DFT results

Crystal; Symmetry; Case; Method; Remark; Step dipole moment per period (positive if it lowers the work function) [D]
Ni; Fm-3m; [011] step on the (100) surface, no reconstruction, monolayer-high, from the (11 -1 1) vicinal surface with 13.5 Å wide terraces; RPBE on rescaled PBEsol geometries; such dipoles came out smaller than the few measured ones; 0.071